DFT results

Calculations on an O atom (bonded to 2 Ga; to 3 Ga without the defect; 2.38 Å from the defect) at an O vacancy (charge 0; the missing O was bonded to 1 In and 2 Ga; nearest metals In at 1.6 Å, Ga at 1.6 Å, Ga at 2.5 Å, Ga at 3.3 Å and Ga at 3.6 Å) in low-density amorphous InGaZnO4 (4.75 g/cm³) with r2SCAN (remark: such values missed their lab check; a learned potential made the glass; includes a lasting rearrangement of the glass) yield an oxygen-17 quadrupolar coupling C_Q of 4.79 MHz and an asymmetry parameter of the nuclear quadrupole interaction of 0.64.